Simulation summary

Formula  Space group  System  Method  Result
Ca2AgSb  Fm-3m  -  r2SCAN  enthalpy of formation -0.76 eV atom⁻¹
Rb2K3AgO2Te  Pmm2, orthorhombic  +3% biaxial strain in the (100) plane, other dimensions held  r2SCAN  calculated minimum direct energy gap 1.679 eV